Simulation summary

Q: What does r2SCAN meta-GGA give for PdPtBi2 (space group P-3m1, trigonal)?
A: The compression modulus is 107 GPa.

Task: estimate the r2SCAN+U result for MgFeSi2O6 (space group C2/c).
Answer: largest magnetic moment from the spin density integrated over an atomic sphere 3.46 μ_B

Task: estimate the r2SCAN meta-GGA result for K2CoS2 (space group Ibam, orthorhombic).
Answer: mean combined spin moment of each Co atom and the polarization it induces 2.77 μ_B

Q: What does r2SCAN meta-GGA give for Mg2IrIn (space group I-4m2)?
A: The 5d-projected electron count per Ir site in the occupied bands is 8.5, the Ir 5d-band center vs. E_F (occupied states) is -2.27 eV, the 5s-projected electron count per In site in the occupied bands is 1.4, the In 5s-band center vs. E_F (occupied states) is -6.52 eV, the 5p-projected electron count per In site in the occupied bands is 3.1 and the In 5p-band center vs. E_F (occupied states) is -3.29 eV.

Q: What does r2SCAN+rVV10 give for RaSn2Cl6 (space group C2/m, monoclinic)?
A: The hole effective mass along [010] is 1.1 m_e, the m_h* (6° from c) is 1.6 m_e and the hole effective mass at 6° from the normal to the bc plane is 9.6 m_e.

Q: What does r2SCAN meta-GGA give for MgAg4Au4 (space group I4/mmm, tetragonal)?
A: The average interband contribution to Im(ε) in the 800–2500 nm range is 29.

Q: What does r2SCAN meta-GGA give for La2MgPt2Zn3 (space group Cm, monoclinic)?
A: The average Bader volume of La is 22.9 Å³, the average Bader volume of Mg is 7.9 Å³, the average Bader volume of Pt is 28.1 Å³ and the average Bader volume of Zn is 19.1 Å³.

Q: What does r2SCAN+U give for NiFeSnO4 (space group Imma, orthorhombic)?
A: The density-of-states mass of conduction electrons is 0.32 m_e, the 300 K effective density of conduction-band states N_C is 4.6e+18 cm⁻³, the energy offset of the next same-spin conduction band is 1.48 eV, the effective mass (holes) is 12 m_e, the valence-band density-of-states effective mass is 13 m_e and the N_V (300 K) is 1.1e+21 cm⁻³.

Q: What does r2SCAN+U give for Cu2Ti3Sb(PO4)6 (space group R3)?
A: The crystal density is 3.54 g/cm3.

Q: What does r2SCAN+rVV10 give for C5H3CdN5O2 (space group P21/c, monoclinic)?
A: The 2p-projected electron count per N site in the occupied bands is 3.3, the barycentre of the filled part of the N 2p band referenced to the valence band edge E_v is -4.14 eV, the 1s-projected electron count per H site in the occupied bands is 0.7 and the barycentre of the filled part of the H 1s band referenced to the valence band edge E_v is -6.16 eV.

Q: What does r2SCAN meta-GGA give for Sr7Ge3N2 (space group Cmmm)?
A: The N_4d(E_F) of Sr in states/(eV·Sr atom) is 0.11, the N_4s(E_F) of Ge in states/(eV·Ge atom) is 0.033, the N_4p(E_F) of Ge in states/(eV·Ge atom) is 0.47 and the N_2p(E_F) of N in states/(eV·N atom) is 0.062.

Task: estimate the r2SCAN meta-GGA result for MnNi9Sb2 (space group P4/mmm, tetragonal) (remark: metallic, and in good metals electrons carry most of the heat).
Answer: B/G ratio 2.18, longitudinal speed of sound 5.59 km/s, transverse elastic wave velocity v_t 2.98 km/s, Debye velocity 3.33 km/s, Debye temperature T_D 432 K and minimum lattice thermal conductivity 1.2 W/(m K)

Q: What does r2SCAN meta-GGA give for NaCdPO4 (space group Pnma)?
A: The formation energy per atom is -2.21 eV per atom.

Q: What does r2SCAN+rVV10 give for C4H5N3O5 (space group P-1)?
A: The energy above the convex hull is 313 meV atom⁻¹, the atomization energy per atom is 4.70 eV per atom and the crystal density is 1.87 g/cm3.

Q: What does r2SCAN meta-GGA give for Zr2TiRu3 (space group P4/mmm, tetragonal)?
A: The nearest-neighbour Ti–Ru distance is 2.71 angstrom and the nearest-neighbour Zr–Ru distance is 2.80 angstrom.

Q: What does r2SCAN meta-GGA give for Sr3Cu2Al7 (space group R-3m, rhombohedral)?
A: The 450 nm reflectance is 57 %, the 550 nm reflectance is 61 %, the 633 nm reflectance is 62 % and the 650 nm reflectance is 61 %.

Task: estimate the r2SCAN meta-GGA result for Sr2Pd15Au2 (space group R-3m, rhombohedral).
Answer: principal EFG component V_zz at the Sr site 2.10 ×10²¹ V/m², (V_xx − V_yy)/V_zz at the Sr site 0.00, absolute value of eQV_zz/h at the strontium nucleus 15.5 MHz and highest-frequency Sr NQR line 2.58 MHz

Task: estimate the GW (G0W0@r2SCAN) result for V2WO8 (space group Cm, monoclinic).
Answer: computed direct band gap 3.07 eV, VBM quasiparticle weight Z 0.71, renormalisation factor Z at the conduction-band minimum 0.74, computed band gap with SOC 2.72 eV and computed smallest direct gap including spin–orbit coupling (SOC) 3.07 eV

Task: estimate the r2SCAN+rVV10 result for Tl2BaO2 (space group R-3m).
Answer: energy separation between the two highest valence bands 0.83 eV

Task: estimate the r2SCAN+U result for Na2NiMn2O6 (space group C2/m, monoclinic).
Answer: density-of-states mass of conduction electrons 3.3 m_e, 300 K effective density of conduction-band states N_C 1.5e+20 cm⁻³, energy offset of the next same-spin conduction band 0.23 eV, absolute energy difference between the majority- and minority-spin conduction band edges 0.90 eV, effective mass (holes) 7.6 m_e and valence-band density-of-states effective mass 6.7 m_e

Task: estimate the r2SCAN meta-GGA result for AgZn2Al2 (space group R-3m, rhombohedral).
Answer: N_4d(E_F) of Ag in states/(eV·Ag atom) 0.025, N_3d(E_F) of Zn in states/(eV·Zn atom) 0.007 and N_3p(E_F) of Al in states/(eV·Al atom) 0.21

Task: estimate the r2SCAN meta-GGA result for Fe2CoAuN (space group P4/mmm, tetragonal).
Answer: volume 11.6 Å³ per atom

Q: What does r2SCAN meta-GGA give for NiRu4Al5 (space group P4/mmm, tetragonal) (remark: metallic, and in good metals electrons carry most of the heat)?
A: The κ_e (Wiedemann–Franz, 300 K) is 66 W/(m K), the B/G ratio is 1.86, the longitudinal speed of sound is 6.88 km/s, the transverse elastic wave velocity v_t is 3.85 km/s, the Debye velocity is 4.28 km/s, the Debye temperature T_D is 542 K and the minimum lattice thermal conductivity is 1.5 W/(m K).

Q: What does r2SCAN meta-GGA give for YSi2 (space group P6/mmm)?
A: The formation energy per atom is -0.55 eV per atom.